Compound; Space group; Method; Remark; Result
LiRh2O4; Pmn21; r²SCAN; -; "shear modulus μ 69 GPa; modulus of elasticity 182 GPa"
NiPmSi₂; Cmcm; r²SCAN; 4f moments left out; net magnetic moment μ 0.0 μ_B/atom
Hf4SiN3; P63/mmc; r²SCAN; -; mean atomic volume 13 A^3/atom
bismuth orthoborate; P2₁/c; r²SCAN; -; bulk elastic modulus 69 GPa
PmScO3; Pnma; HSE06; 4f levels left out; calculated bandgap energy 6.2 eV
Ga₃ZnON₃; P1; r²SCAN; -; "shear modulus μ 91 GPa; modulus of elasticity 235 GPa"
SnGdI₈O₂₃Cl; P1; r²SCAN+rVV10; -; calculated bandgap energy 2.9 eV
AlZn₃AsSe₃; C222₁; r²SCAN; -; "shear modulus μ 33 GPa; modulus of elasticity 85 GPa"